With PBEsol ΔSCF on r2SCAN+rVV10 geometries, we obtain for an O atom (in ClMoO2; bonded to Mo; accepting an H bond from O; one of 2 alike) of reacted MoO2Cl2 (split into ClMoO2 (on O) and Cl (on Ga)) on amorphous InGaZnO4 with 6.9 OH per nm² (coverage 0.86 per nm²) (remark: not checked against measurements; one small patch, and a learned potential made the glass; the surface is metastable, as it has a lower form; other products may be lower) an O 1s binding energy shift relative to O bonded to Mo in gas-phase MoO2Cl2 of -2.43 eV.